{"compound": "LiSrP(10-12) slab", "space_group": "P63/mmc", "method": "r2SCAN meta-GGA", "surface energy [J/m²]": 0.82}